{"compound": "beta-Si3N4 (0001) (clean surface)", "system": "surface N atom (bonded to H and 2 Si; 0.3 Å below the adsorbate-free surface's top heavy atom) beside reacted dicobalt hexacarbonyl tert-butylacetylene (split into C12H9Co2O6 (on N and Si) and H (on N)), areal coverage of 0.67 per square nanometer", "method": "r2SCAN ΔSCF on r2SCAN+rVV10 geometries", "remark": "its lab check passed, but had no case like this; the surface is metastable, as it has a lower form; other products may be lower", "BE(N 1s) relative to E_vac of the surface prior to adsorption (single-line experimental calibration) [eV]": 404.24, "binding energy offset of the nitrogen 1s photoemission peak from the substrate's own peak [eV]": 1.60, "initial-state part of BE(N 1s) − BE(substrate N 1s) [eV]": 1.47, "N 1s final-state shift vs. the substrate line [eV]": 0.13}
{"compound": "clean m-HfO2(-111)", "system": "N atom (bonded to N and C, and to Hf of the surface) of intact adsorbed benzotriazole, areal coverage of 0.76 per square nanometer", "method": "r2SCAN ΔSCF on r2SCAN+rVV10 geometries", "remark": "its lab check passed, but had no case like this; at best metastable, as a reacted form is lower; less sure, as electrons probably drifted into a level that the hole pulls down", "BE(N 1s) relative to E_vac of the surface prior to adsorption (single-line experimental calibration) [eV]": 406.09}
{"compound": "hydroxylated w-ZnO(0001) with a bridging OH coverage of 5.6 nm⁻²", "system": "N atom (in C6H15InN; bonded to 3 C; accepting an H bond from O) of the adsorbed product of the step O-H* + InMe2(dmp) → O-InMe(dmp)* + CH4 (dmp = 3-dimethylaminopropyl), areal coverage of 0.92 per square nanometer", "method": "HSE06 ΔSCF on r2SCAN+rVV10 geometries", "remark": "its lab check passed, but had no case like this; the slab has an unscreened polarization field; the slab's own field lowers the top's lines by roughly 0.2 eV against the substrate's; the product may have lower forms", "BE(N 1s) relative to E_vac of the surface prior to adsorption (single-line experimental calibration) [eV]": 403.18}
{"compound": "GaN(0001), with NH2 on three in four of the top Ga atoms and NH3 on the rest", "system": "surface N atom (bonded to 3 H and Ga; donating 2 H bonds to N, donating an H bond to O; 0.1 Å below the adsorbate-free surface's top heavy atom) beside reacted hexafluoroacetylacetone (enol) (split into C5HF6O2 (with no bond to the surface) and H (on N)), coverage 0.95 per nm²", "method": "PBEsol ΔSCF on r2SCAN+rVV10 geometries", "remark": "its lab check passed, but had no case like this; the slab has an unscreened polarization field; the slab's own field lowers the top's lines by roughly 0.2 eV against the substrate's; other products may be lower", "BE(N 1s) relative to E_vac of the surface prior to adsorption (single-line experimental calibration) [eV]": 403.14, "binding energy offset of the nitrogen 1s photoemission peak from the substrate's own peak [eV]": 1.99}